hydroxylated wurtzite ZnO(0001) with a bridging OH density of 5.6 × 10¹⁴ cm⁻², surface Zn atom (bonded to 3 O, and to N of the adsorbate; 1.1 Å below the adsorbate-free surface's top heavy atom; one of 2 alike) beside the adsorbed product of the step O-H* + ZrCp(NMe2)3 → O-Zr(C5H5)(NMe2)2* + HNMe2, surface concentration Γ = 0.92 nm⁻²
functional: PBEsol ΔSCF on r2SCAN+rVV10 geometries
remark: its lab check passed, but had no case like this; the slab has an unscreened polarization field; the slab's own field lowers the top's lines by roughly 0.2 eV against the substrate's; the product may have lower forms
core-level Zn 2p3/2 binding-energy shift (relative to the substrate's own line): 0.00 eV